{"formula": "aluminum niobium oxide (AlNbO₄)", "sg": "Pbcn, No. 60", "case": "(010) slab, 5.6 Å thick", "xc": "revPBE", "electron affinity (EA) [eV]": 3.39}
{"formula": "Co-Cu-Al compound Co₂CuAl", "case": "(001) slab, about 8 Å thick, orientation given in the ordered crystal's axes, with indium in place of the outermost aluminum", "xc": "r2SCAN", "magnetic moment [μB/atom]": 0.82}
{"formula": "titanium sulfide (TiS)", "sg": "P6̄m2, No. 187", "case": "(112̄0) slab, 8.2 Å thick", "xc": "optB88-vdW", "WF [eV]": 4.02}
{"formula": "θ-Al2O3", "sg": "C2/m", "case": "(100) surface, 11.5 Å film", "lab value": "Al2O3 (phase not stated): mean surface energy = 0.905 J/m² (polycrystal)", "xc": "PBEsol", "specific surface energy [J m-2]": 0.75}